First-principles data

monoclinic InVO4 (space group No. 12), tellurium-on-indium substitution (site 1 of 2), 12.5% Te by BEEF-vdW → net μ_spin per cell 1.002 μ_B, maximum atom-resolved spin moment 0.312 μ_B
MgScNi4 (space group No. 216) by vdW-DF → density of states within about 0.4 eV of the Fermi energy 0.820 states/eV per atom
V5Cr4 (space group No. 139) by MACE-MPA-0 (machine-learned potential) → formation enthalpy -0.07 eV per atom
AgCu2Zn3 (space group No. 123), neutral silver antisite on the zinc site (14-fold site), 24-atom cell by r²SCAN+rVV10 (remark: doubtful) → density of states within about 0.4 eV of the Fermi energy 0.234 states/eV per atom
Cu3Sn (space group Pm-3m), (311) surface, 10.3 Å film by DFT (r2SCAN) → WF 4.48 eV
La4In2O (space group No. 139), (100) surface, 4.9 Å film by r²SCAN+D3(BJ) → density of states within about 0.2 eV of the Fermi energy 0.843 states/eV per atom
Ga2GeO5 (space group No. 63), (001) surface, 14.4 Å film by DFT-PBEsol → electron affinity 4.60 eV
ZrMoCN (space group No. 143), neutral molybdenum antisite on the zirconium site (3-fold site), 36-atom cell by DFT (r2SCAN) → density of states within about 0.4 eV of the Fermi energy 0.380 states/eV per atom
Co2AuS4 (space group No. 141), manganese-on-cobalt substitution, 1 in 8 by DFT-PBEsol → density of states within about 0.4 eV of the Fermi energy 0.452 states/eV per atom, DOS spin polarization near EF -3.61 %, net μ_spin per cell 2.418 μ_B, maximum atom-resolved spin moment 2.456 μ_B
K2Na3AuO4 (space group No. 12), neutral sodium monovacancy (site 1 of 2), 30-atom cell by r²SCAN+D3(BJ)-ATM → net μ_spin per cell 1 μ_B, maximum atom-resolved spin moment 0.146 μ_B
CrAs2 (space group No. 36), (010) surface, 5.7 Å film by r²SCAN+SOC (remark: doubtful: the cells may be in different spin or electronic states, so their differences needn't come from the stated change) → specific surface energy 0.18 J/m^2
Ti2TaVN2 (space group No. 99) by DFT-PBEsol → density of states within about 0.4 eV of the Fermi energy 0.537 states/eV per atom